| Crystal | Symmetry | Method | Remark | Magnetic moment [μB per atom] |
|---|---|---|---|---|
| NdTiO2N | Pnma | DFT-PBE | 4f moments left out | 0.00 |
| BaTiN2 | I-42d | DFT-r2SCAN | - | 0.00 |
| LiSnTeI | P4/nmm | r2SCAN+rVV10 | - | 0.00 |
| LiPbF3 | P63 | DFT-r2SCAN | - | 0.00 |
| Tm8Rh3Ir5 | Pm-3m | DFT-r2SCAN | 4f moments left out | 0.00 |
| HgAl2O4 | Pnnm | DFT-r2SCAN | - | 0.00 |
| Dy2SiTe | Pm | DFT-PBEsol | 4f moments left out | 0.00 |
| Mn2Nb2O9 | C2/m | r2SCAN+U | - | 0.00 |
| Hg4AlBr4 | P-1 | r2SCAN+D4 | - | 0.00 |
| V2MoCl7 | Cc | r2SCAN+U+rVV10 | - | 0.00 |
| NaNi2O4 | I41/amd | DFT-r2SCAN | the magnetic order is undecided | 0.14 |
| LaPt4Si | P6/mmm | DFT-r2SCAN | - | 0.00 |